[DFT (r2SCAN)] Al2Si (P3, no. 143): enthalpy of formation = 0.08 eV atom⁻¹